When a neutral interstitial lithium atom in Pb7S2Se3Te2 (space group P-1, no. 2) (relative to the pure elements, supercell of 28 atoms) is calculated with MS1 (remark: doubtful: it includes the strain energy of another functional's geometry), the formation energy is -0.44 eV.

We ran HSE06 on a neutral Al vacancy (site 1 of 8) in Al8P2As3Sb3 (space group Cm) (32-atom cell, from the pure elements) (remark: doubtful: it includes the strain energy of another functional's geometry) and found that its formation energy is 3.55 eV.

We ran PBEsol on a neutral oxygen vacancy (next to 3 Ge and 1 Mg) in Ge3Mg2O8 (space group P63mc, no. 186) (relative to the pure elements, supercell of 26 atoms) and found that its formation energy is 5.34 eV.

When a neutral He interstitial in TlAlI4 (space group P21/c) (24-atom cell, from the pure elements) is calculated with r2SCAN, the formation energy is 0.10 eV.

We ran PET-OMAD-S (machine-learned potential) on a neutral interstitial lithium atom in B2CaNbO6 (space group R-3, no. 148) (relative to the pure elements, supercell of 40 atoms) and found that its formation energy is 0.67 eV.

When a neutral copper vacancy (site 2 of 3) in Cu-Zn compound Cu3Zn (space group C2/m, no. 12) (32-atom simulation cell, Zn-rich chemical potentials) is calculated with HSE06 (remark: doubtful: it includes the strain energy of another functional's geometry), the formation energy is 0.73 eV.

When a neutral B vacancy in V5GaB2 (space group I4/mcm) (32-atom cell, from the pure elements) is calculated with PET-OMAD-S (machine-learned potential), the formation energy is 3.37 eV.

We ran HSE06 on a neutral iron vacancy in Fe-Co-Ga compound FeCoGa (space group I4mm, no. 107) (relative to the pure elements, supercell of 27 atoms) (remark: doubtful: it includes the strain energy of another functional's geometry) and found that its formation energy is 0.35 eV.